First-principles data

formula	case	functional	remark	shortest bond length Ta-Ta [Å]	longest bond length Ta-Ta [Å]	bond length Ta-Cl (to the adsorbate) [Å]
bare Ta(110)	surface Ta atom (bonded to 10 Ta, and to Cl of the adsorbate; 0.1 Å above the adsorbate-free surface's top heavy atom; one of 3 alike) beside the adsorbed product of the step SiH2Cl2 → SiH2Cl* + Cl*, coverage 0.81 per nm²	r2SCAN+rVV10	the product may have lower forms	2.80	3.43	2.53